K3Na3N2O8 [Pbcn] by r²SCAN => mean net atomic charge of K from Bader analysis 0.85 e, mean net atomic charge of Na from Bader analysis 0.88 e, mean net atomic charge of N from Bader analysis 0.83 e, mean net atomic charge of O from Bader analysis -0.86 e
Fe5Co6Ir [Cmmm, orthorhombic] by r²SCAN => mean net atomic charge of Fe from Bader analysis 0.32 e, mean net atomic charge of Co from Bader analysis -0.10 e, mean net atomic charge of Ir from Bader analysis -1.00 e